Calculated properties

formula, case, method, remark, result
gaseous FeCp(SiH3)(CO)2, name: dicarbonyl(cyclopentadienyl)(silyl)iron, r²SCAN-D4//ωB97X-D3(BJ), not checked against measurements, first vertical ionization energy 8.12 eV; adiabatic electron affinity (EA_a) 0.70 eV; vertical photodetachment energy of the anion 1.15 eV
gaseous Ta(OEt)2, name: diethoxotantalum, ωB97M-V//ωB97X-D3(BJ), not checked against measurements; a ground state's spin is unsure, first vertical ionization energy 6.85 eV; vertical EA 0.17 eV; adiabatic electron affinity (EA_a) 0.29 eV; vertical photodetachment energy of the anion 0.40 eV
gaseous ZrCl3(OtBu), name: (tert-butoxo)trichlorozirconium, PBE0-D3(BJ)//ωB97X-D3(BJ), not checked against measurements, first vertical ionization energy 10.45 eV; IP_ad 9.75 eV; vertical EA 0.19 eV; adiabatic electron affinity (EA_a) 0.93 eV; vertical photodetachment energy of the anion 1.85 eV
gaseous GeMeI2, name: diiodo(methyl)germanium, PBE0-D3(BJ)//ωB97X-D3(BJ), not checked against measurements, first vertical ionization energy 7.97 eV; IP_ad 7.21 eV; adiabatic electron affinity (EA_a) 2.97 eV
gaseous InCl3(NHMe2), name: trichloro(dimethylamine)indium, PBE0-D3(BJ)//ωB97X-D3(BJ), not checked against measurements, first vertical ionization energy 10.42 eV; adiabatic IP (cation fragments into a weakly bound complex) 8.99 eV; adiabatic electron affinity (EA_a) 1.42 eV; vertical photodetachment energy of the anion 2.62 eV
gaseous Fe(O2CH), name: (formato)iron, PBE0-D3(BJ)//ωB97X-D3(BJ), not checked against measurements; a ground state's spin is unsure, first vertical ionization energy 7.66 eV; IP_ad 7.43 eV; vertical EA 0.84 eV; adiabatic electron affinity (EA_a) 0.96 eV
gaseous GaMe2(NiPr2), name: (diisopropylamido)dimethylgallium, B2GP-PLYP-D3(BJ)//ωB97X-D3(BJ), -, first vertical ionization energy 7.61 eV
gaseous ZrOF2, name: difluorooxozirconium, B2GP-PLYP-D3(BJ)//ωB97X-D3(BJ), not checked against measurements, first vertical ionization energy 11.61 eV; IP_ad 10.69 eV; vertical EA 1.46 eV; adiabatic electron affinity (EA_a) 1.62 eV; vertical photodetachment energy of the anion 1.69 eV
gaseous RuO2F, name: fluorodioxoruthenium, ωB97M-V//ωB97X-D3(BJ), not checked against measurements; the double hybrid and the other functionals disagree, first vertical ionization energy 11.05 eV
gaseous InCl3(OMe2), name: trichloro(dimethyl ether)indium, B2GP-PLYP-D3(BJ)//ωB97X-D3(BJ), not checked against measurements, first vertical ionization energy 11.13 eV; IP_ad 10.08 eV; vertical EA 0.22 eV; adiabatic electron affinity (EA_a) 1.50 eV; vertical photodetachment energy of the anion 2.70 eV
gaseous GeH3(OiPr), name: isopropoxygermane, r²SCAN-D4//ωB97X-D3(BJ), not checked against measurements, first vertical ionization energy 9.42 eV; IP_ad 8.95 eV
gaseous Nb(O)Me3, name: trimethyloxoniobium, PBE0-D3(BJ)//ωB97X-D3(BJ), not checked against measurements, first vertical ionization energy 9.88 eV; IP_ad 9.18 eV; vertical EA 0.06 eV; adiabatic electron affinity (EA_a) 0.59 eV; vertical photodetachment energy of the anion 1.10 eV
gaseous Me2S, name: dimethyl sulfide, ωB97M-V//ωB97X-D3(BJ), -, first vertical ionization energy 8.67 eV; IP_ad 8.57 eV
gaseous AlH2(NEtMe2), name: (ethyldimethylamine)dihydridoaluminium, PBE0-D3(BJ)//ωB97X-D3(BJ), not checked against measurements, first vertical ionization energy 6.07 eV; IP_ad 5.13 eV; adiabatic electron affinity (EA_a) 0.21 eV; vertical photodetachment energy of the anion 0.68 eV
gaseous CuBr, name: copper monobromide, ωB97M-V//ωB97X-D3(BJ), "includes a large, rough spin-orbit shift", first vertical ionization energy 9.48 eV
gaseous 2-C4F6, name: hexafluoro-2-butyne, B2GP-PLYP-D3(BJ)//ωB97X-D3(BJ), -, first vertical ionization energy 12.70 eV; IP_ad 12.22 eV; adiabatic electron affinity (EA_a) 0.87 eV
gaseous TaO2Br, name: bromodioxotantalum, r²SCAN-D4//ωB97X-D3(BJ), not checked against measurements, first vertical ionization energy 10.35 eV; IP_ad 10.15 eV; vertical EA 2.64 eV; adiabatic electron affinity (EA_a) 2.77 eV; vertical photodetachment energy of the anion 3.02 eV
gaseous AsO(OH)2, name: dihydroxooxoarsenic, CCSD(T)//ωB97X-D3(BJ), not checked against measurements, first vertical ionization energy 10.30 eV; IP_ad 8.86 eV; vertical EA 2.70 eV; adiabatic electron affinity (EA_a) 3.38 eV; vertical photodetachment energy of the anion 3.78 eV
gaseous Bi(OMe)3, name: trimethoxobismuth, ωB97M-V//ωB97X-D3(BJ), not checked against measurements, first vertical ionization energy 9.72 eV; IP_ad 8.84 eV; adiabatic electron affinity (EA_a) 0.74 eV; vertical photodetachment energy of the anion 2.46 eV
gaseous TaF(NH2), name: amidofluorotantalum, CCSD(T)//ωB97X-D3(BJ), not checked against measurements; a ground state's spin is unsure, first vertical ionization energy 7.45 eV; IP_ad 7.33 eV; vertical EA 0.65 eV; adiabatic electron affinity (EA_a) 0.80 eV; vertical photodetachment energy of the anion 1.14 eV
gaseous Al(NEtMe2), name: (ethyldimethylamine)aluminium, ωB97M-V//ωB97X-D3(BJ), not checked against measurements, first vertical ionization energy 4.40 eV; IP_ad 4.35 eV
gaseous Mg(SH), name: (sulfanyl)magnesium, r²SCAN-D4//ωB97X-D3(BJ), not checked against measurements, first vertical ionization energy 7.39 eV; IP_ad 7.37 eV; vertical EA 1.15 eV; adiabatic electron affinity (EA_a) 1.26 eV; vertical photodetachment energy of the anion 1.31 eV
gaseous MgEt(NH2), name: amido(ethyl)magnesium, r²SCAN-D4//ωB97X-D3(BJ), not checked against measurements, first vertical ionization energy 7.97 eV; IP_ad 7.76 eV; adiabatic electron affinity (EA_a) 0.31 eV; vertical photodetachment energy of the anion 0.72 eV
gaseous VF, name: vanadium monofluoride, ωB97M-V//ωB97X-D3(BJ), not checked against measurements, first vertical ionization energy 7.37 eV; IP_ad 7.32 eV; vertical EA 0.91 eV; adiabatic electron affinity (EA_a) 0.94 eV; vertical photodetachment energy of the anion 0.96 eV
gaseous TeO2(OH), name: hydroxodioxotellurium, B2GP-PLYP-D3(BJ)//ωB97X-D3(BJ), not checked against measurements, first vertical ionization energy 10.77 eV; AIE (cation rearranges) 9.32 eV; vertical EA 3.72 eV; adiabatic electron affinity (EA_a) 4.10 eV; vertical photodetachment energy of the anion 4.37 eV
gaseous MoCl2Br2, name: dibromodichloromolybdenum, CCSD(T)//ωB97X-D3(BJ), not checked against measurements, first vertical ionization energy 8.60 eV; IP_ad 8.57 eV; vertical EA 2.08 eV; adiabatic electron affinity (EA_a) 2.89 eV; vertical photodetachment energy of the anion 3.48 eV
gaseous RuCpH(CO)2, name: dicarbonyl(cyclopentadienyl)hydridoruthenium, r²SCAN-D4//ωB97X-D3(BJ), not checked against measurements, first vertical ionization energy 8.32 eV; IP_ad 7.85 eV
gaseous SbOF, name: fluorooxoantimony, B2GP-PLYP-D3(BJ)//ωB97X-D3(BJ), not checked against measurements, first vertical ionization energy 10.93 eV; IP_ad 10.49 eV; vertical EA 1.35 eV; adiabatic electron affinity (EA_a) 1.57 eV; vertical photodetachment energy of the anion 1.61 eV
gaseous TiH2F2, name: difluorodihydridotitanium, r²SCAN-D4//ωB97X-D3(BJ), not checked against measurements, first vertical ionization energy 11.68 eV; AIE (cation rearranges) 8.23 eV; vertical EA 1.10 eV; adiabatic electron affinity (EA_a) 1.50 eV; vertical photodetachment energy of the anion 1.80 eV
gaseous MoH3, name: molybdenum trihydride, B2GP-PLYP-D3(BJ)//ωB97X-D3(BJ), not checked against measurements, first vertical ionization energy 8.87 eV; AIE (cation rearranges) 7.45 eV; vertical EA 0.40 eV; adiabatic electron affinity (EA_a) 1.06 eV; vertical photodetachment energy of the anion 1.81 eV
gaseous WO2, name: tungsten dioxide, r²SCAN-D4//ωB97X-D3(BJ), not checked against measurements, first vertical ionization energy 8.73 eV; IP_ad 8.69 eV; vertical EA 1.89 eV; adiabatic electron affinity (EA_a) 2.10 eV; vertical photodetachment energy of the anion 2.26 eV
gaseous Ru(CO)3(OH2), name: aquatricarbonylruthenium, r²SCAN-D4//ωB97X-D3(BJ), not checked against measurements, first vertical ionization energy 7.84 eV; IP_ad 7.11 eV; vertical EA 0.76 eV; EA_ad (anion is a loosely bound fragment complex) 1.38 eV; negative-ion vertical detachment energy (ion made up of loosely held fragments) 2.57 eV